According to DFT-r2SCAN, InZnRh4Sc2 (space group No. 166) has an intraband plasma frequency of 4.17 eV, an rms Fermi velocity ⟨v_F²⟩^(1/2) of 5.52 ×10⁵ m/s, a ρλ of 16.4 ×10⁻¹⁶ Ω m², a smallest principal plasma frequency of 4.01 eV, a largest principal plasma frequency of 4.25 eV and a product of resistivity and electron mean free path along the most favourable axis of 15.9 ×10⁻¹⁶ Ω m².
At the DFT-r2SCAN level, InAgCa4 (space group No. 11) shows an intraband plasma frequency of 2.27 eV, an rms Fermi velocity ⟨v_F²⟩^(1/2) of 3.06 ×10⁵ m/s, a ρλ of 32.2 ×10⁻¹⁶ Ω m², a smallest principal plasma frequency of 2.03 eV, a largest principal plasma frequency of 2.54 eV and a product of resistivity and electron mean free path along the most favourable axis of 27.0 ×10⁻¹⁶ Ω m².
At the DFT-r2SCAN level, Pd8Se (space group No. 189) shows an intraband plasma frequency of 2.88 eV, an rms Fermi velocity ⟨v_F²⟩^(1/2) of 2.17 ×10⁵ m/s, a ρλ of 15.1 ×10⁻¹⁶ Ω m², a smallest principal plasma frequency of 2.16 eV, a largest principal plasma frequency of 3.94 eV and a product of resistivity and electron mean free path along the most favourable axis of 8.58 ×10⁻¹⁶ Ω m².
At the r²SCAN+rVV10 level, GaY5Se5 (space group No. 12) shows an intraband plasma frequency of 1.10 eV, an rms Fermi velocity ⟨v_F²⟩^(1/2) of 3.26 ×10⁵ m/s, a ρλ of 142 ×10⁻¹⁶ Ω m², a smallest principal plasma frequency of 1.02 eV, a largest principal plasma frequency of 1.21 eV and a product of resistivity and electron mean free path along the most favourable axis of 133 ×10⁻¹⁶ Ω m².
At the DFT-r2SCAN level, La2Pd6P3 (space group P-62m) shows an intraband plasma frequency of 2.80 eV, an rms Fermi velocity ⟨v_F²⟩^(1/2) of 3.79 ×10⁵ m/s, a ρλ of 25.4 ×10⁻¹⁶ Ω m², a smallest principal plasma frequency of 2.65 eV, a largest principal plasma frequency of 3.09 eV and a product of resistivity and electron mean free path along the most favourable axis of 20.4 ×10⁻¹⁶ Ω m².
According to DFT-r2SCAN, Au3Pd4Hf (space group No. 123) has an intraband plasma frequency of 4.00 eV, an rms Fermi velocity ⟨v_F²⟩^(1/2) of 6.80 ×10⁵ m/s, a ρλ of 22.7 ×10⁻¹⁶ Ω m², a smallest principal plasma frequency of 2.96 eV, a largest principal plasma frequency of 4.43 eV and a product of resistivity and electron mean free path along the most favourable axis of 19.1 ×10⁻¹⁶ Ω m².
According to DFT-r2SCAN, TaZrC (space group No. 59) has an intraband plasma frequency of 3.84 eV, an rms Fermi velocity ⟨v_F²⟩^(1/2) of 4.33 ×10⁵ m/s, a ρλ of 15.1 ×10⁻¹⁶ Ω m², a smallest principal plasma frequency of 2.35 eV, a largest principal plasma frequency of 4.66 eV and a product of resistivity and electron mean free path along the most favourable axis of 10.7 ×10⁻¹⁶ Ω m².
According to DFT-r2SCAN, In4YCa3 (space group No. 123) has an intraband plasma frequency of 4.81 eV, an rms Fermi velocity ⟨v_F²⟩^(1/2) of 7.16 ×10⁵ m/s, a ρλ of 16.7 ×10⁻¹⁶ Ω m², a smallest principal plasma frequency of 4.80 eV, a largest principal plasma frequency of 4.84 eV and a product of resistivity and electron mean free path along the most favourable axis of 16.6 ×10⁻¹⁶ Ω m².
At the DFT-r2SCAN level, AgGa2Al (space group R3m) shows an intraband plasma frequency of 8.76 eV, an rms Fermi velocity ⟨v_F²⟩^(1/2) of 12.0 ×10⁵ m/s, a ρλ of 8.22 ×10⁻¹⁶ Ω m², a smallest principal plasma frequency of 7.98 eV, a largest principal plasma frequency of 9.12 eV and a product of resistivity and electron mean free path along the most favourable axis of 7.91 ×10⁻¹⁶ Ω m².
According to DFT-r2SCAN, AuCaSrSi3 (space group No. 69) has an intraband plasma frequency of 1.94 eV, an rms Fermi velocity ⟨v_F²⟩^(1/2) of 5.34 ×10⁵ m/s, a ρλ of 71.6 ×10⁻¹⁶ Ω m², a smallest principal plasma frequency of 1.50 eV, a largest principal plasma frequency of 2.14 eV and a product of resistivity and electron mean free path along the most favourable axis of 57.7 ×10⁻¹⁶ Ω m².
According to r²SCAN+rVV10, Sn3Y8SbTe4 (space group No. 166) has an intraband plasma frequency of 2.74 eV, an rms Fermi velocity ⟨v_F²⟩^(1/2) of 6.86 ×10⁵ m/s, a ρλ of 45.3 ×10⁻¹⁶ Ω m², a smallest principal plasma frequency of 2.69 eV, a largest principal plasma frequency of 2.76 eV and a product of resistivity and electron mean free path along the most favourable axis of 44.4 ×10⁻¹⁶ Ω m².
According to DFT-r2SCAN, CuPd6Ni8 (space group No. 2) has an intraband plasma frequency of 5.05 eV, an rms Fermi velocity ⟨v_F²⟩^(1/2) of 3.84 ×10⁵ m/s, a ρλ of 10.7 ×10⁻¹⁶ Ω m², a smallest principal plasma frequency of 4.63 eV, a largest principal plasma frequency of 5.60 eV and a product of resistivity and electron mean free path along the most favourable axis of 8.24 ×10⁻¹⁶ Ω m².
According to DFT-r2SCAN, BiPd6Li (space group No. 123) has an intraband plasma frequency of 3.76 eV, an rms Fermi velocity ⟨v_F²⟩^(1/2) of 3.73 ×10⁵ m/s, a ρλ of 16.1 ×10⁻¹⁶ Ω m², a smallest principal plasma frequency of 3.66 eV, a largest principal plasma frequency of 3.95 eV and a product of resistivity and electron mean free path along the most favourable axis of 16.0 ×10⁻¹⁶ Ω m².
According to DFT-r2SCAN, NiCo3Hf2 (space group No. 166) has an intraband plasma frequency of 3.40 eV, an rms Fermi velocity ⟨v_F²⟩^(1/2) of 2.92 ×10⁵ m/s, a ρλ of 13.5 ×10⁻¹⁶ Ω m², a smallest principal plasma frequency of 3.36 eV, a largest principal plasma frequency of 3.42 eV and a product of resistivity and electron mean free path along the most favourable axis of 13.2 ×10⁻¹⁶ Ω m².
At the DFT-r2SCAN level, Pd8Sc2Si (space group No. 71) shows an intraband plasma frequency of 3.78 eV, an rms Fermi velocity ⟨v_F²⟩^(1/2) of 5.62 ×10⁵ m/s, a ρλ of 20.3 ×10⁻¹⁶ Ω m², a smallest principal plasma frequency of 3.28 eV, a largest principal plasma frequency of 4.38 eV and a product of resistivity and electron mean free path along the most favourable axis of 15.2 ×10⁻¹⁶ Ω m².
According to DFT-r2SCAN, Ta4CP2 (space group No. 189) has an intraband plasma frequency of 3.15 eV, an rms Fermi velocity ⟨v_F²⟩^(1/2) of 3.34 ×10⁵ m/s, a ρλ of 18.2 ×10⁻¹⁶ Ω m², a smallest principal plasma frequency of 2.86 eV, a largest principal plasma frequency of 3.64 eV and a product of resistivity and electron mean free path along the most favourable axis of 13.1 ×10⁻¹⁶ Ω m².
At the DFT-r2SCAN level, Hf3Se (space group No. 63) shows an intraband plasma frequency of 2.98 eV, an rms Fermi velocity ⟨v_F²⟩^(1/2) of 3.54 ×10⁵ m/s, a ρλ of 21.2 ×10⁻¹⁶ Ω m², a smallest principal plasma frequency of 2.60 eV, a largest principal plasma frequency of 3.40 eV and a product of resistivity and electron mean free path along the most favourable axis of 16.5 ×10⁻¹⁶ Ω m².
According to DFT-r2SCAN, Nb2NiRh2 (space group C2/m) has an intraband plasma frequency of 4.39 eV, an rms Fermi velocity ⟨v_F²⟩^(1/2) of 3.59 ×10⁵ m/s, a ρλ of 9.99 ×10⁻¹⁶ Ω m², a smallest principal plasma frequency of 4.10 eV, a largest principal plasma frequency of 4.65 eV and a product of resistivity and electron mean free path along the most favourable axis of 8.89 ×10⁻¹⁶ Ω m².
According to DFT-r2SCAN, RuLa4Si (space group No. 15) has an intraband plasma frequency of 2.13 eV, an rms Fermi velocity ⟨v_F²⟩^(1/2) of 2.71 ×10⁵ m/s, a ρλ of 31.7 ×10⁻¹⁶ Ω m², a smallest principal plasma frequency of 1.73 eV, a largest principal plasma frequency of 2.52 eV and a product of resistivity and electron mean free path along the most favourable axis of 23.1 ×10⁻¹⁶ Ω m².
According to DFT-r2SCAN, AuGd (space group No. 63) has an intraband plasma frequency of 3.58 eV, an rms Fermi velocity ⟨v_F²⟩^(1/2) of 4.42 ×10⁵ m/s, a ρλ of 17.7 ×10⁻¹⁶ Ω m², a smallest principal plasma frequency of 3.42 eV, a largest principal plasma frequency of 3.77 eV and a product of resistivity and electron mean free path along the most favourable axis of 15.2 ×10⁻¹⁶ Ω m².
At the DFT-r2SCAN level, Rh2NbZr3 (space group No. 123) shows an intraband plasma frequency of 4.29 eV, an rms Fermi velocity ⟨v_F²⟩^(1/2) of 4.36 ×10⁵ m/s, a ρλ of 12.2 ×10⁻¹⁶ Ω m², a smallest principal plasma frequency of 2.83 eV, a largest principal plasma frequency of 4.86 eV and a product of resistivity and electron mean free path along the most favourable axis of 9.54 ×10⁻¹⁶ Ω m².
According to DFT-r2SCAN, ZnRhY3 (space group No. 69) has an intraband plasma frequency of 2.42 eV, an rms Fermi velocity ⟨v_F²⟩^(1/2) of 3.30 ×10⁵ m/s, a ρλ of 29.2 ×10⁻¹⁶ Ω m², a smallest principal plasma frequency of 2.10 eV, a largest principal plasma frequency of 2.94 eV and a product of resistivity and electron mean free path along the most favourable axis of 19.9 ×10⁻¹⁶ Ω m².
At the DFT-r2SCAN level, Rh2Ni6V (space group No. 12) shows an intraband plasma frequency of 3.57 eV, an rms Fermi velocity ⟨v_F²⟩^(1/2) of 2.49 ×10⁵ m/s, a ρλ of 11.1 ×10⁻¹⁶ Ω m², a smallest principal plasma frequency of 3.40 eV, a largest principal plasma frequency of 3.88 eV and a product of resistivity and electron mean free path along the most favourable axis of 10.2 ×10⁻¹⁶ Ω m².
At the DFT-r2SCAN level, AuTi4C2Sb (space group No. 187) shows an intraband plasma frequency of 3.39 eV, an rms Fermi velocity ⟨v_F²⟩^(1/2) of 3.39 ×10⁵ m/s, a ρλ of 15.5 ×10⁻¹⁶ Ω m², a smallest principal plasma frequency of 3.17 eV, a largest principal plasma frequency of 3.50 eV and a product of resistivity and electron mean free path along the most favourable axis of 15.2 ×10⁻¹⁶ Ω m².
According to DFT-r2SCAN, ZnPtZrSc (space group No. 47) has an intraband plasma frequency of 3.83 eV, an rms Fermi velocity ⟨v_F²⟩^(1/2) of 4.32 ×10⁵ m/s, a ρλ of 15.3 ×10⁻¹⁶ Ω m², a smallest principal plasma frequency of 3.26 eV, a largest principal plasma frequency of 4.52 eV and a product of resistivity and electron mean free path along the most favourable axis of 12.1 ×10⁻¹⁶ Ω m².
At the DFT-r2SCAN level, Al3AgSr2Ge4 (space group No. 115) shows an intraband plasma frequency of 4.45 eV, an rms Fermi velocity ⟨v_F²⟩^(1/2) of 8.99 ×10⁵ m/s, a ρλ of 28.1 ×10⁻¹⁶ Ω m², a smallest principal plasma frequency of 1.43 eV, a largest principal plasma frequency of 5.36 eV and a product of resistivity and electron mean free path along the most favourable axis of 20.7 ×10⁻¹⁶ Ω m².
According to DFT-r2SCAN, Zn15Mg2Y2 (space group No. 166) has an intraband plasma frequency of 4.19 eV, an rms Fermi velocity ⟨v_F²⟩^(1/2) of 6.89 ×10⁵ m/s, a ρλ of 20.4 ×10⁻¹⁶ Ω m², a smallest principal plasma frequency of 4.07 eV, a largest principal plasma frequency of 4.41 eV and a product of resistivity and electron mean free path along the most favourable axis of 19.2 ×10⁻¹⁶ Ω m².
At the DFT-r2SCAN level, AgMg3Sr2 (space group No. 166) shows an intraband plasma frequency of 4.27 eV, an rms Fermi velocity ⟨v_F²⟩^(1/2) of 5.58 ×10⁵ m/s, a ρλ of 16.8 ×10⁻¹⁶ Ω m², a smallest principal plasma frequency of 4.16 eV, a largest principal plasma frequency of 4.33 eV and a product of resistivity and electron mean free path along the most favourable axis of 16.3 ×10⁻¹⁶ Ω m².
At the DFT-r2SCAN level, beta-nickel diarsenide shows an intraband plasma frequency of 4.08 eV, an rms Fermi velocity ⟨v_F²⟩^(1/2) of 5.03 ×10⁵ m/s, a ρλ of 16.6 ×10⁻¹⁶ Ω m², a smallest principal plasma frequency of 3.69 eV, a largest principal plasma frequency of 4.70 eV and a product of resistivity and electron mean free path along the most favourable axis of 14.2 ×10⁻¹⁶ Ω m².
At the DFT-r2SCAN level, MgBa3 (space group No. 123) shows an intraband plasma frequency of 2.58 eV, an rms Fermi velocity ⟨v_F²⟩^(1/2) of 3.82 ×10⁵ m/s, a ρλ of 29.4 ×10⁻¹⁶ Ω m², a smallest principal plasma frequency of 2.11 eV, a largest principal plasma frequency of 2.78 eV and a product of resistivity and electron mean free path along the most favourable axis of 25.8 ×10⁻¹⁶ Ω m².
At the DFT-r2SCAN level, MgCu2In (space group Fm-3m) shows an intraband plasma frequency of 7.81 eV, an rms Fermi velocity ⟨v_F²⟩^(1/2) of 13.5 ×10⁵ m/s and a ρλ of 11.0 ×10⁻¹⁶ Ω m².
At the DFT-r2SCAN level, GaZnSr2 (space group No. 123) shows an intraband plasma frequency of 4.68 eV, an rms Fermi velocity ⟨v_F²⟩^(1/2) of 6.16 ×10⁵ m/s, a ρλ of 15.0 ×10⁻¹⁶ Ω m², a smallest principal plasma frequency of 4.08 eV, a largest principal plasma frequency of 4.95 eV and a product of resistivity and electron mean free path along the most favourable axis of 13.8 ×10⁻¹⁶ Ω m².